DFT results

- CrSe₂, 2D slab, bilayer, 0° twist, Se atop Cr: rVV10 density of states within about 0.2 eV of the Fermi energy 0.757 states/eV per atom, spin polarisation of the electronic states near the Fermi level 79.91 %, maximum spin magnetic moment on a single atom 2.360 μ_B, binding energy per unit area between the two layers 0.448 J m⁻²
- VTe₂, 2D slab, bilayer, one layer rotated by 180°, Te over deeper-lying Te: LDA density of states within about 0.2 eV of the Fermi energy 0.877 states/eV per atom, maximum spin magnetic moment on a single atom 0.043 μ_B
- InBiPBr, sheet, two layers, turned 180°, Bi over In: PBE+D3(BJ) (remark: doubtful) density of states within about 0.2 eV of the Fermi energy 0.203 states/eV per atom
- VS₂, 2D slab, 2L, θ = 180°, S atop S: LDA density of states within about 0.2 eV of the Fermi energy 0.866 states/eV per atom, spin polarisation of the electronic states near the Fermi level -10.97 %, maximum spin magnetic moment on a single atom 0.392 μ_B
- NbSe₂, 2D slab, two monolayers stacked with a 180° twist, selenium over hollow sites: rev-vdW-DF2 density of states within about 0.2 eV of the Fermi energy 0.907 states/eV per atom, binding energy per unit area between the two layers 0.416 J m⁻²
- NbS₂, 2D slab, untwisted bilayer, S facing a hollow of the other layer: LDA density of states within about 0.2 eV of the Fermi energy 0.837 states/eV per atom
- NbOS, sheet, two layers, turned 180°, O over S: PBE+D3(BJ) density of states within about 0.2 eV of the Fermi energy 1.194 states/eV per atom, binding energy per unit area between the two layers 0.340 J m⁻²
- PbTl₂GeTe₂, 2D slab: LDA density of states within about 0.2 eV of the Fermi energy 0.066 states/eV per atom
- HfSeTe, 2D slab, 2L, θ = 180°, Te atop Te: LDA density of states within about 0.2 eV of the Fermi energy 0.242 states/eV per atom
- HfSTe, 2D slab, bilayer, 0° twist, Te atop Hf: PBE+D3(BJ) density of states within about 0.2 eV of the Fermi energy 0.216 states/eV per atom, binding energy per unit area between the two layers 0.378 J m⁻²
- SnSeTe, 2D slab, bilayer, 0° twist, Te atop Sn: PBE+D3(BJ) density of states within about 0.2 eV of the Fermi energy 0.398 states/eV per atom, binding energy per unit area between the two layers 0.367 J m⁻²
- CdSiSeTe₂, 2D slab, 2L, θ = 180°, Te atop Te: rev-vdW-DF2 (remark: doubtful) density of states within about 0.2 eV of the Fermi energy 0.377 states/eV per atom
- ZrSeTe, 2D slab, parallel-stacked bilayer, Se on top of Se: LDA density of states within about 0.2 eV of the Fermi energy 0.264 states/eV per atom
- Pt3Se4Te2, sheet: r2SCAN (remark: doubtful) density of states within about 0.2 eV of the Fermi energy 0.211 states/eV per atom
- Ge2P2Te, sheet, two layers, turned 180°, P over P: PBE+D3(BJ) density of states within about 0.2 eV of the Fermi energy 0.246 states/eV per atom, binding energy per unit area between the two layers 1.214 J m⁻²
- PbGeSe2Te, sheet, two layers, turned 180°, Se over Se: rVV10 density of states within about 0.2 eV of the Fermi energy 0.666 states/eV per atom, binding energy per unit area between the two layers 0.601 J m⁻²
- ZrTiBr₂, 2D slab, parallel-stacked bilayer, Br on top of Br: LDA density of states within about 0.2 eV of the Fermi energy 0.604 states/eV per atom, binding energy per unit area between the two layers 0.109 J m⁻²
- In2Te3, sheet, two layers, parallel, Te over a deeper Te: PBE+D3(BJ) density of states within about 0.2 eV of the Fermi energy 0.357 states/eV per atom, binding energy per unit area between the two layers 0.501 J m⁻²
- TaSTe, sheet, two layers, turned 180°, S over Te: PW91 density of states within about 0.2 eV of the Fermi energy 0.767 states/eV per atom
- TaSSe, 2D slab, bilayer, 180° twist, Se on top of S: LDA density of states within about 0.2 eV of the Fermi energy 0.809 states/eV per atom
- TaS₂, 2D slab, bilayer, 180° twist, S on top of Ta: PBE+D3(BJ) density of states within about 0.2 eV of the Fermi energy 0.744 states/eV per atom, binding energy per unit area between the two layers 0.506 J m⁻²
- VAsBr, 2D slab: LDA (VWN) density of states within about 0.2 eV of the Fermi energy 0.999 states/eV per atom, spin polarisation of the electronic states near the Fermi level -15.33 %, maximum spin magnetic moment on a single atom 0.413 μ_B
- CuAl2S4, sheet, two layers, parallel, S over Cu: PBEsol+D3(BJ) density of states within about 0.2 eV of the Fermi energy 0.315 states/eV per atom, binding energy per unit area between the two layers 0.995 J m⁻²
- FeBr₂, 2D slab, parallel-stacked bilayer, Br on top of Br: PBE density of states within about 0.2 eV of the Fermi energy 0.861 states/eV per atom, spin polarisation of the electronic states near the Fermi level -100 %, maximum spin magnetic moment on a single atom 3.384 μ_B
- PtNiSe₂, 2D slab, 2L, θ = 180°, Se atop Se: optB88-vdW density of states within about 0.2 eV of the Fermi energy 0.523 states/eV per atom
- YInCl2, sheet: PBE+D3(BJ) density of states within about 0.2 eV of the Fermi energy 0.961 states/eV per atom
- Ce₂TeI₂, 2D slab, bilayer, 0° twist, I atop Te: PBEsol density of states within about 0.2 eV of the Fermi energy 2.840 states/eV per atom, spin polarisation of the electronic states near the Fermi level 81.84 %, maximum spin magnetic moment on a single atom 1.027 μ_B